Simulation summary

Within r2SCAN+rVV10//rev-vdW-DF2, SiH3F adsorbed on the Mo(111) surface (remark: the same calculation in rev-vdW-DF2 missed its lab check on binding energies; some starts fell apart, so it may be short-lived) is found to have an adsorption Gibbs free energy ΔG_ads(T, p) at T = 200 °C and p = 10 Pa, harmonic approximation of -0.61 eV, an adsorption Gibbs free energy ΔG_ads(T, p) at T = 300 °C and p = 10 Pa, harmonic approximation of -0.37 eV and an adsorption Gibbs free energy ΔG_ads(T, p) at T = 400 °C and p = 10 Pa, harmonic approximation of -0.13 eV.
Within rev-vdW-DF2, SiBr3Cl/MoSi2(110) (tetragonal phase, Mo/Si-terminated) (remark: this method missed its lab check on binding energies) is found to have an adsorption Gibbs free energy ΔG_ads(T, p) at T = 200 °C and p = 10 Pa, harmonic approximation of -1.18 eV, an adsorption Gibbs free energy ΔG_ads(T, p) at T = 300 °C and p = 10 Pa, harmonic approximation of -0.92 eV and an adsorption Gibbs free energy ΔG_ads(T, p) at T = 400 °C and p = 10 Pa, harmonic approximation of -0.66 eV.
Within rev-vdW-DF2, CH2CHCCH adsorbed on the Ru(10-11) surface (remark: this method missed its lab check on binding energies) is found to have an adsorption Gibbs free energy ΔG_ads(T, p) at T = 200 °C and p = 10 Pa, harmonic approximation of -2.85 eV, an adsorption Gibbs free energy ΔG_ads(T, p) at T = 300 °C and p = 10 Pa, harmonic approximation of -2.55 eV and an adsorption Gibbs free energy ΔG_ads(T, p) at T = 400 °C and p = 10 Pa, harmonic approximation of -2.25 eV.